| Crystal | System | Functional | Remark | Distance between the attacked Si and the O of the molecule [Å] |
|---|---|---|---|---|
| hydrogenated amorphous silicon carbide (SiC:H) with 42% H (modelled as Si40C44H60) | reaction Si-H + CH3OH → Si-OCH3 + H2 of one molecule with one Si-H bond, at one 1.48 Å bond picked as typical, with the attacked Si bonded to 1 H, 1 C and 2 Si, and the leaving H to 1 Si, in the product | r²SCAN+rVV10 | the glass is a bond-switching model | 1.69 |